Computed values

AlH2(acac) adsorbed on Al/Ni-terminated NiAl(110), acac: acetylacetonate; rev-vdW-DF2; closest Al(ads)–Ni(surf) contact 2.36 Å; minimum Al-Al bond length between adsorbate and surface 2.90 Å; closest H(ads)–Ni(surf) contact 1.53 Å; maximum C–C bond distance in the adsorbate 1.49 Å; adsorbate Al–O bond length 1.83 Å; adsorbate C–O bond length 1.30 Å